First-principles data

When a single Si adatom on Cu(100) is calculated with r2SCAN+rVV10 (remark: not checked against measurements), the E_ads (vs. isolated atom, negative = bound) is -4.959 eV.